| compound | system | method | remark | ΔE of the transition state vs. lone neutral DB, free H2 and one hole at E_VBM(Si0.75Ge0.25) [eV] | FS energy vs. bare neutral DB, H2(g) and a hole at the Si0.75Ge0.25 VB edge [eV] |
|---|---|---|---|---|---|
| a Si dangling bond (backed by two Si and one Ge) near the interface of SiO2 on Si0.75Ge0.25(110) strained to Si | 0.8 Å into the Si0.75Ge0.25 from interface 2, total charge +1, reaction: Si-H + H on an anion → bare Si + H2 | r²SCAN | one path at one site in one model; the H2 is bound to the site; the same calculation in HSE06 missed its lab check | 0.56 | 0.39 |